DFT results

transition-state theory on ωB97M-V//PBE0-D3(BJ) predicts that the gas-phase reaction Ti(tBu)4 → TiH(tBu)3 + Me2C=CH2 (remark: not checked against measurements) has a log10[k∞(200 °C)/s⁻¹] of -4.8, a log10[k∞(300 °C)/s⁻¹] of -1.6 and a log10[k∞(400 °C)/s⁻¹] of 0.6.
transition-state theory on ωB97M(2)//PBE0-D3(BJ) predicts that the gas-phase reaction Ta(NtBu)(NEtMe)3 → Ta(NtBu)(NHMe)(NEtMe)2 + C2H4 (remark: not checked against measurements) has a log10[k∞(200 °C)/s⁻¹] of -17.6, a log10[k∞(300 °C)/s⁻¹] of -12.2 and a log10[k∞(400 °C)/s⁻¹] of -8.4.
transition-state theory on PBE0-D3(BJ) gives the gas-phase reaction InMe2(NEt2) → InMe2(NHEt) + C2H4 (remark: not checked against measurements) a log10[k∞(200 °C)/s⁻¹] of -14.4, a log10[k∞(300 °C)/s⁻¹] of -9.5 and a log10[k∞(400 °C)/s⁻¹] of -6.0.
transition-state theory on r²SCAN-D4//PBE0-D3(BJ) predicts that the gas-phase reaction ZrCl3(NHtBu) → ZrCl3(NH2) + Me2C=CH2 (remark: not checked against measurements) has a log10[k∞(200 °C)/s⁻¹] of -12.1, a log10[k∞(300 °C)/s⁻¹] of -7.5 and a log10[k∞(400 °C)/s⁻¹] of -4.2.